{"formula": "single bromine atom substituted into the iridium lattice 2.2 Å beneath the (111) face", "xc": "rev-vdW-DF2", "signed vertical distance of Br above the clean slab's top atoms [Å]": -1.71, "deviation of the bromine atom from the regular lattice position [Å]": 0.48, "shortest d(Br–Ir) [Å]": 2.51, "Bader charge on Br [e]": 0.10, "Δr_max (host atoms) [Å]": 0.19}
{"formula": "uncovered (111) face of In2O3 in its bixbyite form", "case": "C atom (in C3H9Si; bonded to 3 H and Si; C-Si 1.86 Å; one of 2 alike) of the adsorbed product of the step SiMe3(NMe2) → SiMe3* + NMe2*, adsorption density 0.56 nm⁻²", "xc": "r2SCAN+rVV10", "remark": "the product may have lower forms", "internuclear distance of the carbon-hydrogen bond [Å]": 1.09, "z − z(top heavy atom of the adsorbate-free surface) [Å]": 2.5}
{"formula": "4H-SiC", "case": "oxygen at an interstitial site (O_i), 4H polytype, charge +1, spin 1/2, about Cs symmetry, nucleus: C with 1 O at 1.39 Å and 2 Si at 1.81 Å, with the most spin", "xc": "r2SCAN on HSE06 geometries", "remark": "in a test radical the isotropic part was over 25% off the all-electron value", "isotropic ¹³C hyperfine coupling constant [MHz]": 130, "¹³C anisotropic hyperfine parameter b (A∥ = a + 2b) [MHz]": 72.3}
{"formula": "reaction RhH(CO)4(g) + 9/4 O2(g) → Rh(s) + 4 CO2(g) + 1/2 H2O(g)", "xc": "optB88-vdW//rev-vdW-DF2", "remark": "this method missed its lab check, putting depositions too far uphill", "ΔE_rxn (electronic) [eV]": -11.61, "ΔrG at 200 °C, pi = 1 bar for every gas [eV]": -11.73, "ΔrG at 300 °C, pi = 1 bar for every gas [eV]": -11.80, "ΔrG at 400 °C, pi = 1 bar for every gas [eV]": -11.86}
{"formula": "tetragonal (P42/nmc) phase of ZrO2 with cation-site Ta on 3.12% of cation sites and anion-site N on 1.56% of anion sites", "case": "stress-free, Zr31TaO63N SQS supercell, one configuration", "xc": "r2SCAN+rVV10", "CN_eff(Ta)": 4.5, "average bond distance of Ta to its bonded neighbors [Å]": 1.958, "CN_eff(Zr)": 6.7, "average bond distance of Zr to its bonded neighbors [Å]": 2.155, "CN_eff(O)": 3.3, "average bond distance of O to its bonded neighbors [Å]": 2.150}
{"formula": "adsorbate-free rutile-type TiO2(110)", "case": "etch step PF3(g) → F (on 1 Ti) + PF2 (on 1 O and 1 Ti) (PF3 breaking its P-F bond), surface area of 1.15 nm² per cell", "xc": "transition-state theory on HSE06-D3(BJ)//r2SCAN+rVV10", "remark": "not checked against measurements; sensitive to the slab's thickness", "log10 of the reaction rate per free site (s⁻¹) from the gas at 1 Torr and 25 °C": -5.2, "log10 of the reaction rate per free site (s⁻¹) from the gas at 1 Torr and 250 °C": -2.5, "log10 of the reaction rate per free site (s⁻¹) from the gas at 1 Torr and 600 °C": -0.8, "log10 of the surface reaction rate constant in s⁻¹ at 25 °C, from the adsorbed state": -3.3, "log10 of the surface reaction rate constant in s⁻¹ at 250 °C, from the adsorbed state": 3.3, "log10 of the surface reaction rate constant in s⁻¹ at 600 °C, from the adsorbed state": 6.9}
{"formula": "amorphous HfO2 with 6.7 OH per nm²", "case": "reaction O-H* + Hf(MeCp)2Me(OMe) → O-Hf(MeCp)2Me* + MeOH (Hf(MeCp)2Me(OMe) = methoxo(methyl)bis(methylcyclopentadienyl)hafnium) at a full inhibitor layer of aniline (bound by aniline + OH* → C6H6N* + H2O; 4.2 per nm²), less one molecule per cell,, 1.19 nm² cell", "xc": "r2SCAN+rVV10", "remark": "not checked against measurements; a surface atom is drawn up, over an unknown barrier; an unconfirmed saddle; one patch of a glass that a learned potential made", "apparent barrier (transition state vs. separated reactants) [eV]": 1.27, "surface reaction barrier starting from the adsorbed state [eV]": 2.18, "shift of the transition-state energy by the inhibitor, inhibited less uninhibited surface, each at its best site [eV]": 1.98}
{"formula": "Si(110):H with one H on every top-layer Si atom, after uptake of 4.8 HCl per nm²", "case": "surface area of 1.25 nm² per cell", "xc": "HSE06//r2SCAN+rVV10", "remark": "a rebuilt layer, which a real surface needn't reach; r2SCAN+rVV10 missed its lab check on level shifts", "energy of the highest occupied electronic state in the slab's upper half, with the vacuum level at zero [eV]": -5.98, "vacuum-referenced CBM projected on the upper half of the slab [eV]": -4.21}
{"formula": "isolated neutral Br–Sr diatomic system", "case": "lowest electronic state found, head-on collision, vs. center-of-mass energy", "xc": "scalar-relativistic PBE0", "remark": "not checked against measurements", "minimum internuclear distance at a collision energy of 1 eV [Å]": 2.008, "minimum internuclear distance at a collision energy of 3 eV [Å]": 1.924, "minimum internuclear distance at a collision energy of 10 eV [Å]": 1.740, "minimum internuclear distance at a collision energy of 30 eV [Å]": 1.485, "minimum internuclear distance at a collision energy of 100 eV [Å]": 1.154, "minimum internuclear distance at a collision energy of 300 eV [Å]": 0.874}
{"formula": "the first transition state in the aqueous cleavage of the Si-Si bond of Si(AsH2)(SiH3)(OH)-SiH3 (a cluster model of silicon with arsenic) by HF", "case": "3 further explicit waters, etchant at 1 mol/L, associative path; at this point: Si-F forms and 2 H transfers", "xc": "B3LYP-D4/C-PCM", "Si–Si distance to the leaving group [Å]": 2.348, "absolute value of the imaginary frequency [cm⁻¹]": 414, "d(Si–F) of the forming bond [Å]": 1.948, "angle between the forming bond and the leaving-group bond [°]": 90}
{"formula": "Tc–Tc pair (neutral atoms, isolated)", "case": "lowest electronic state found, head-on collision, vs. center-of-mass energy", "xc": "scalar-relativistic ωB97M-V", "remark": "not checked against measurements", "minimum internuclear distance at a collision energy of 1 eV [Å]": 1.645, "minimum internuclear distance at a collision energy of 3 eV [Å]": 1.589, "minimum internuclear distance at a collision energy of 10 eV [Å]": 1.475, "minimum internuclear distance at a collision energy of 30 eV [Å]": 1.321, "minimum internuclear distance at a collision energy of 100 eV [Å]": 1.109, "minimum internuclear distance at a collision energy of 300 eV [Å]": 0.903}
{"formula": "α-PbO2-type (TiO2)_8 cell with 3 Ti → Si", "case": "one special quasirandom structure, stress-free", "xc": "r2SCAN+rVV10", "remark": "this method missed its lab check; these methods wrongly put other TiO2 phases below rutile; the α-PbO2-type cell's phonons weren't tested", "energy difference ΔE relative to the rutile structure [meV per formula unit]": 31.8}
{"formula": "gas-phase reaction between NbF5 and SiH3 yielding NbF4 and SiH3F by abstraction", "xc": "PW6B95-D3(BJ)//ωB97X-D3(BJ)", "remark": "the same calculation in ωB97M-V missed its lab check on activation energies", "activation enthalpy at 298 K relative to the separated reactants on the doublet surface [kJ/mol]": -9.1}
{"formula": "hydroxylated monoclinic ZrO2(-111) with 4.5 bridging OH nm⁻²", "case": "reaction O-[C3H9Si]* + HfCl4 → O-HfCl3* + [C3H9Si]Cl at a full inhibitor layer of (dimethylamino)trimethylsilane (bound by SiMe3(NMe2) + H* → SiC3H9* + C2H7N; 3.0 per nm²), supercell area 1.33 nm², p_gas = 10 Pa", "xc": "transition-state theory on ωB97M-V//r2SCAN+rVV10", "remark": "not checked against measurements; from a constrained structure, not a true saddle; the top may be a constrained point on the way into the layer; with estimated vibrations", "log10 of the net rate per site in s⁻¹ at 150 °C, ignoring competing reactions": -5.7, "log10 of the net rate per site in s⁻¹ at 250 °C, ignoring competing reactions": -4.6, "log10 of the net rate per site in s⁻¹ at 350 °C, ignoring competing reactions": -3.8}
{"formula": "C", "sg": "Fd-3m", "case": "interstitial H, charge 0, D3d symmetry, local vibrational mode: the only one", "xc": "DFT-r2SCAN", "remark": "rough, as the stretch pulls hard on its neighbours", "vibrational frequency in the harmonic approximation [cm⁻¹]": 2675, "harmonic LVM frequency ω after D-for-H substitution at the defect [cm⁻¹]": 1912}
{"formula": "CuAl in the amorphous state", "case": "generated by the melt-quench method, ionic motion neglected", "xc": "r2SCAN + Kubo-Greenwood on PBEsol geometries", "remark": "this method missed its lab check on glasses; a learned potential made the glass", "resistivity at 0 K [μΩ·cm]": 73.6}
{"formula": "amorphous 4:1:1 indium-gallium-zinc oxide", "case": "O atom (of those within 4 Å) whose 1s level changes most at an O vacancy holding one H (charge -1; with two electrons trapped on metals)", "xc": "HSE06 ΔSCF on r2SCAN geometries", "remark": "not checked against measurements; a learned potential made the glass; without the cell's charged background, about 0.2 eV higher per unit of positive charge; most sites may ionize in a larger cell; some sites aren't minima in HSE06; some sites include a lasting rearrangement of the glass; most sites are probably less stable than at charge +1", "O 1s core-level shift (CLS) averaged over 10 sites and referenced to the mean O binding energy in the defect-free film [eV]": -0.42, "O 1s core-level binding energy shift relative to the O average in the defect-free film (minimum over 10 sites) [eV]": -1.02, "ΔBE(O 1s) relative to the O mean in the defect-free film (max of 10 sites) [eV]": 0.13}
{"formula": "adsorbed GeCl2 on hydroxylated alpha-Al2O3(0001), 15.3 bridging OH/nm²", "case": "molecularly adsorbed at 0.73 per nm²", "xc": "r2SCAN+rVV10", "remark": "not checked against measurements", "adsorption energy (negative if bound) [eV]": -1.56}
{"formula": "loss of H⁺ from [MoO(OH)(H2O)4]²⁺ to form [MoO(OH)2(H2O)3]⁺ in aqueous solution", "xc": "LC-ωPBE-D3(BJ)/SMD//B3LYP-D4 with no outer waters and a literature proton hydration energy", "remark": "the same calculation in ωB97M-V/SMD missed its lab check; the method's mean absolute error on like measurements is 4.1 log units", "−log₁₀ Ka (T = 25 °C)": -5.6}
{"formula": "decomposition of surface-bound CH3NHCH2 to surface-bound CH3NHCH and hydrogen adatom on Ru(0001)", "xc": "harmonic transition-state theory on r2SCAN+rVV10//rev-vdW-DF2", "remark": "the same calculation in rev-vdW-DF2 missed its lab check on barriers", "log10 kf(200 °C) in s⁻¹": 10.4, "log10 kf(300 °C) in s⁻¹": 10.9, "log10 kf(400 °C) in s⁻¹": 11.2, "log₁₀(k_−1/s⁻¹), reverse step, per site with θ = 1 for each reacting adsorbate, T = 300 °C": 7.7}
{"formula": "heavily arsenic-doped 3C-SiC (F-43m) with 1.56% silicon-site substitution (7.6×10²⁰ cm⁻³)", "case": "periodic neutral impurities, r2SCAN lattice of the undoped host, spin-orbit coupling neglected", "xc": "DFT-r2SCAN", "remark": "not checked against measurements", "electron Fermi energy referenced to the conduction band edge [eV]": 0.416}
{"formula": "zinc-blende GeSi", "sg": "F-43m, cubic", "case": "substitutional aluminum impurity at the silicon site (Al_Si), each chemical potential set to the energy per atom of the pure element", "xc": "rev-vdW-DF2 with HSE06 band edges", "remark": "not checked against measurements", "formation energy with the Fermi level at midgap [eV]": 0.14, "defect charge state q (EF at midgap) [e]": -1}
{"formula": "solid Ti(C6H6NO)2(OiPr)2 (C6H6NO has SMILES [O-]Cc1ccccn1)", "case": "molecular solid, space group: P21/c, formula units per primitive cell: 4", "xc": "rev-vdW-DF2", "average Ti-O bond distance [Å]": 1.890, "average Ti-N bond distance [Å]": 2.255, "intermolecular d_min(O···H) [Å]": 2.28, "intermolecular d_min(C···H) [Å]": 2.67, "smallest intermolecular H–H separation [Å]": 2.16, "intermolecular d_min(Ti···C) [Å]": 4.01}
{"formula": "Co(Me-amd) adsorbed on Co(0001)", "case": "Me-amd: N,N'-dimethylacetamidinate", "xc": "rev-vdW-DF2", "shortest bond from adsorbate Co to surface Co [Å]": 2.19, "smallest bond length between N of the adsorbate and Co of the surface [Å]": 1.99, "longest C-N bond length in the adsorbate [Å]": 1.48, "C–C bond distance in the adsorbate [Å]": 1.51, "internal Co-N bond length of the adsorbate [Å]": 1.98}
{"formula": "surface decomposition of SiH2I2* to SiHI2* + H* on the Si termination of NbSi2(10-12)", "xc": "RPBE//rev-vdW-DF2", "remark": "not checked against measurements; an adsorbate has partly split", "reaction energy for separately adsorbed reactants and products [eV]": -0.23}
{"formula": "near-interface O vacancy in the nitrided SiO2/4H-SiC system on the polar (0001) and (000-1) faces", "case": "in a-SiO2 at a distance of 3.0 Å from interface 1, where the 4H-SiC (0001) Si face meets nitrided SiO2, position coordinated to 2 Si", "xc": "DFT-HSE06", "remark": "one site in one model; a metastable level; a lower state of another sort isn't counted; this method missed its lab check", "+2/+1 CTL referenced to the 4H-SiC VBM [eV]": 1.22, "(+2/+1) level below EC of 4H-SiC [eV]": 1.91, "Fermi level above the amorphous SiO2 VBM at which charge states +2 and +1 have equal formation energy [eV]": 3.75, "Ec − E(+2/+1), amorphous SiO2 [eV]": 3.72}
{"formula": "surface decomposition of SiBr2I* to SiBr2* + I* on the Si termination of TaSi2(10-12)", "xc": "harmonic transition-state theory on RPBE//rev-vdW-DF2", "remark": "the surface itself rearranges", "log₁₀(k_−1/s⁻¹), reverse step, per site with θ = 1 for each reacting adsorbate, T = 300 °C": 10.5}
{"formula": "gaseous La(SH)", "case": "name: (sulfanyl)lanthanum", "xc": "binary-encounter-Bethe (BEB) theory on Hartree-Fock orbitals with an ωB97M-V threshold", "remark": "not checked against measurements; its ionization threshold is unsure; Hartree-Fock's electronic state may differ from DFT's; spin-contaminated", "peak total electron-impact ionisation cross-section [Å²]": 12.6, "electron energy E_max at peak ionization cross section [eV]": 46}
{"formula": "H2O impurity (one molecule, intact or as two OH) in amorphous 3:2:1 In-Ga-Zn oxide", "case": "averaged over sites lining the voids", "xc": "HSE06 (relaxed in HSE06)", "remark": "a learned potential made the glass; not checked against measurements, and a related check on crystals missed", "reaction energy for dissociation of the molecule into two hydroxyls [eV]": -0.51}
{"formula": "bare Cu(111)", "case": "reaction RuO4 → RuO3* + O* at a full inhibitor layer of 3-hexyne (bound by hexyne → C6H9* + ½ H2; 2.7 per nm²), 1.48 nm² cell, gas at 10 Pa", "xc": "transition-state theory on r2SCAN+rVV10", "remark": "not checked against measurements; the inhibitors move aside, over an unknown barrier; with estimated vibrations", "Arrhenius activation energy Ea with the adsorbed state as initial state, T = 250 °C [eV]": 0.56, "log10(A / s⁻¹) for the reaction from the adsorbed state at 250 °C": 13.2, "log10(k/s⁻¹) from the adsorbed state at 250 °C": 7.8, "log10 of the backward rate constant (s⁻¹) at 250 °C": 10.4, "base-10 logarithm of the per-site forward rate in s⁻¹ at 250 °C, assuming no reverse reaction": 4.3}
{"formula": "non-crystalline SiO2 with 4.1 surface OH groups per square nanometer", "case": "(cyclopentadienyl)tris(dimethylamido)hafnium adsorbed on a full inhibitor layer of 1,3-dimethylimidazol-2-ylidene (bound by IMe + H* → C5H9N2*; 0.7 per nm²), A = 1.45 nm² per cell", "xc": "r2SCAN+rVV10", "remark": "not checked against measurements; one patch of a glass that a learned potential made; the slab has a lower form", "adsorption energy of the intact molecule, negative when bound [eV]": -0.76}
{"formula": "Mo(s) formation from MoCl4(g) and 2 HCOOH(g) with 2 CO2(g) and 4 HCl(g) as by-products", "xc": "ωB97M-V with measured sublimation enthalpies", "remark": "this method missed its lab check", "enthalpy of reaction at 298 K [eV]": -0.74}